Computed values

compound, case, method, remark, result
dissociation of adsorbed CH₂C into adsorbed CHC and H on the Ni/Si-terminated NiSi(111) surface, -, harmonic transition-state theory on r²SCAN+rVV10//rev-vdW-DF2, the same calculation in rev-vdW-DF2 missed its lab check on barriers, "200 °C forward rate constant, log10(k/s⁻¹) -2.6; 300 °C forward rate constant, log10(k/s⁻¹) 0.2; 400 °C forward rate constant, log10(k/s⁻¹) 2.2; lg(k_rev/s⁻¹) at 300 °C, site-normalised, unit coverages 3.8"
fourth transition state in the aqueous cleavage of the Si-O bond of SiF2-O in the ring SiF2O(SiH2O)3 (a cluster model of SiO2) by acid hydrolysis with H3O⁺, "3 further explicit waters, etchant at 1 mol/L, associative path; at this point: Si-O breaks", ωB97M-V/SMD//B3LYP-D4, -, bond order (Wiberg) of the Si–O linkage to the departing fragment 0.21; central Si atomic charge (IAO) 2.02 e; IAO charge on the leaving O -0.86 e
gaseous GaMePh, name: methyl(phenyl)gallium, ωB97X-D3(BJ), -, shortest Ga–C bond length (central atom to ligand) 1.981 Å; longest Ga(center)–C(ligand) distance 1.990 Å; bond angle ∠(C–Ga–C) 117 degrees
amorphous SiO₂ surface carrying 4.1 × 10¹⁴ OH/cm², "band of the Si-O stretch of OH bonded to Si (mixed with the motion of the slab's own bonds; the lower in wavenumber of 2 such; one mode per cell) at the reacting site before the step O-H* + SiPh(OMe)3 → O-SiPh(OMe)2* + MeOH, computational cell 1.5 nm² in area", DFT-PBEsol, "such values missed their lab check in r2SCAN+rVV10; one small patch, and a learned potential made the glass; less sure, as it couples to atoms that were held", band position (harmonic approximation) 899 1/cm
asymmetric 54.0° grain boundary (-2 -11 8)/(-4 -1 2) (Σ63) in fcc Rh, -, r²SCAN + Landauer transport, this method missed its lab check; a form of nearly equal energy has another resistance, "resistance-area product 0.450 fΩ m²; average electron reflection coefficient, incident from the (2̄ 1̄1 8) grain 50.9 %; average electron reflection coefficient, incident from the (4̄ 1̄ 2) grain 51.5 %; Landauer–Büttiker conductance per unit area 1.139 ×10¹⁵ S/m²"
bare TiN(100) surface, "tricarbonyl(trimethylenemethane)ruthenium adsorbed on a full inhibitor layer of bis(dimethylamino)dimethylsilane (bound by SiMe2(NMe2)2 → SiC4H12N* + C2H6N*; 1.1 per nm²), less one molecule per cell,, 1.78 nm² of surface per supercell", r²SCAN+rVV10, "its electronic state is in doubt; the adsorbed precursor has a lower state, perhaps behind a barrier", "minimum interatomic distance between O of the adsorbed molecule and Ti of the substrate surface 2.45 Å; vertical position of the precursor's Ru atom relative to the topmost non-hydrogen atom of the unperturbed layer, positive above 1.1 Å; adsorbate net charge from Bader analysis -0.17 e"
gas-phase ion-pair formation e⁻ + WOCl4(SMe2) → WOCl3(SMe2)⁺ + Cl⁻ + e⁻, -, B2GP-PLYP-D3(BJ)//ωB97X-D3(BJ), not checked against measurements, "Eth (thermochemical, 0 K) 6.48 eV"
the gas-phase dissociative ionization e⁻ + NiOI → NiO + I⁺ + 2 e⁻, -, PBE0-D3(BJ)//ωB97X-D3(BJ), "not checked against measurements; includes a large, rough spin-orbit shift", "Eth (thermochemical, 0 K) 12.85 eV"